DFT results

formula, space group, case, method, remark, result
Ti2Nb3CN4, No. 187, "point defect V_Nb^× (site 2 of 2), 40 atoms per supercell", DFT-r2SCAN, -, mean outward shift of the defect site's first shell of neighbours 0.087 Å; largest shift of a host atom 0.477 Å
AuSnAs, P1, "neutral Sn-on-As antisite, 36-atom cell", DFT-r2SCAN, -, mean outward shift of the defect site's first shell of neighbours 0.134 Å; largest shift of a host atom 0.187 Å
Ta2NbMoSe8, No. 44, "point defect V_Se^× (site 4 of 4), 24 atoms per supercell", r2SCAN+rVV10, -, mean outward shift of the defect site's first shell of neighbours -0.118 Å; largest shift of a host atom 0.142 Å
Li4NbFe3O12, No. 3, "point defect V_Li^× (site 4 of 4), 40 atoms per supercell", DFT-PBEsol, not the ground state, mean outward shift of the defect site's first shell of neighbours 0.022 Å; largest shift of a host atom 0.172 Å
RuRh3Al4, No. 47, "point defect V_Al^× (next to 6 Al, 6 Rh and 2 Ru), 32 atoms per supercell", DFT-r2SCAN, -, mean outward shift of the defect site's first shell of neighbours -0.015 Å; largest shift of a host atom 0.055 Å
CuAuSn, No. 216, "point defect V_Sn^×, 24 atoms per supercell", DFT-r2SCAN, -, mean outward shift of the defect site's first shell of neighbours -0.093 Å; largest shift of a host atom 0.093 Å
natisite-type Na2TiGeO5, -, "point defect V_O^× (1-fold site), 36 atoms per supercell", DFT-HSE06, -, mean outward shift of the defect site's first shell of neighbours 0.215 Å; largest shift of a host atom 0.215 Å
BaSbAsO6, P312, "neutral O vacancy, 27-atom cell", DFT-r2SCAN, -, mean outward shift of the defect site's first shell of neighbours 0.028 Å; largest shift of a host atom 0.525 Å
GaAl4P4As, No. 82, "point defect Ga_P^×, 40 atoms per supercell", DFT-HSE06, -, mean outward shift of the defect site's first shell of neighbours 0.128 Å; largest shift of a host atom 0.159 Å
Ti3Ru8Al5, I4mm, "neutral Ru vacancy (site 4 of 4), 32-atom cell", DFT-r2SCAN, -, mean outward shift of the defect site's first shell of neighbours 0.008 Å; largest shift of a host atom 0.021 Å
AlB3P4, No. 160, "point defect B_P^× (site 3 of 4), 32 atoms per supercell", DFT-r2SCAN, -, mean outward shift of the defect site's first shell of neighbours -0.125 Å; largest shift of a host atom 0.201 Å
Y2Ir5P2, No. 123, "point defect V_P^×, 36 atoms per supercell", DFT-r2SCAN, -, mean outward shift of the defect site's first shell of neighbours -0.052 Å; largest shift of a host atom 0.100 Å
HgZn5S4Te2, R3, "neutral S vacancy (site 2 of 2), 24-atom cell", DFT-PBEsol, -, mean outward shift of the defect site's first shell of neighbours -0.277 Å; largest shift of a host atom 1.429 Å
AgInSn, No. 10, "point defect V_In^×, 24 atoms per supercell", DFT-r2SCAN, -, mean outward shift of the defect site's first shell of neighbours -0.102 Å; largest shift of a host atom 0.215 Å
Au4AgZn2Al, No. 166, "point defect Au_Zn^×, 32 atoms per supercell", DFT-r2SCAN, doubtful: a label or description may not fit the structure that was computed, mean outward shift of the defect site's first shell of neighbours 0.035 Å
Y4CNS2, No. 164, "point defect V_C^×, 32 atoms per supercell", DFT-r2SCAN, -, mean outward shift of the defect site's first shell of neighbours 0.090 Å; largest shift of a host atom 0.091 Å
LuAuAl, P31m, "neutral Lu vacancy, 27-atom cell", DFT-r2SCAN, -, mean outward shift of the defect site's first shell of neighbours -0.020 Å; largest shift of a host atom 0.095 Å
IrNiSe4, C2/m, "neutral Ir vacancy, 36-atom cell", r2SCAN+D3(BJ), "doubtful: the cell, or its vacuum, may be too small for this result", mean outward shift of the defect site's first shell of neighbours 0.121 Å; largest shift of a host atom 0.269 Å
GaAl5P4As2, No. 156, "point defect Ga_P^× (site 1 of 4), 36 atoms per supercell", DFT-r2SCAN, -, mean outward shift of the defect site's first shell of neighbours 0.104 Å; largest shift of a host atom 0.109 Å
V6MnCo, No. 123, "point defect Vac_Co^×, 32 atoms per supercell", DFT-r2SCAN, -, mean outward shift of the defect site's first shell of neighbours -0.064 Å; largest shift of a host atom 0.064 Å
ZnSnO3, Pnc2, "neutral Sn-on-Zn antisite, 40-atom cell", DFT-r2SCAN, -, mean outward shift of the defect site's first shell of neighbours -0.022 Å; largest shift of a host atom 0.125 Å
MgTi2Rh3, P4/mmm, "neutral Rh vacancy (next to 4 Mg, 6 Rh and 4 Ti), 24-atom cell", DFT-r2SCAN, -, mean outward shift of the defect site's first shell of neighbours -0.025 Å; largest shift of a host atom 0.139 Å
Rb2CdZn2S4, No. 12, "point defect V_Cd^×, 36 atoms per supercell", DFT-r2SCAN, -, mean outward shift of the defect site's first shell of neighbours 0.178 Å; largest shift of a host atom 0.241 Å
Ti4Co7Ge6, No. 229, "point defect Ti_Co^× (4-fold site), 34 atoms per supercell", DFT-PBEsol, -, mean outward shift of the defect site's first shell of neighbours 0.101 Å; largest shift of a host atom 0.103 Å
Fe4Co2Pt5Ni5, No. 38, "point defect Ni_Co^× (next to 4 Fe and 8 Ni), 32 atoms per supercell", DFT-r2SCAN, -, mean outward shift of the defect site's first shell of neighbours -0.001 Å; largest shift of a host atom 0.022 Å
Ag2V3S6Se, P31m, "neutral Se-on-Ag antisite, 36-atom cell", DFT-r2SCAN, -, mean outward shift of the defect site's first shell of neighbours 0.029 Å; largest shift of a host atom 0.326 Å
Ba8Sb5Te, No. 82, "point defect V_Ba^× (site 1 of 2), 28 atoms per supercell", DFT-r2SCAN, -, mean outward shift of the defect site's first shell of neighbours -0.015 Å; largest shift of a host atom 0.519 Å
TiPtSe3Te, No. 156, "point defect V_Se^× (site 1 of 3), 24 atoms per supercell", r2SCAN+D3(BJ), -, mean outward shift of the defect site's first shell of neighbours 0.330 Å; largest shift of a host atom 0.350 Å
TiMo7, No. 166, "point defect V_Ti^×, 32 atoms per supercell", DFT-r2SCAN, -, mean outward shift of the defect site's first shell of neighbours -0.044 Å; largest shift of a host atom 0.099 Å
AuGaSe2, Cc, "neutral Ga vacancy, 32-atom cell", DFT-PBEsol, -, mean outward shift of the defect site's first shell of neighbours -0.249 Å; largest shift of a host atom 1.118 Å
BaPbCl4, No. 123, "point defect Ba_Pb^×, 24 atoms per supercell", DFT-r2SCAN, -, mean outward shift of the defect site's first shell of neighbours 0.078 Å; largest shift of a host atom 0.078 Å
CoAu2CuSn4, No. 156, "point defect V_Sn^× (next to 3 Au and 3 Cu), 32 atoms per supercell", DFT-r2SCAN, -, mean outward shift of the defect site's first shell of neighbours 0.001 Å; largest shift of a host atom 0.070 Å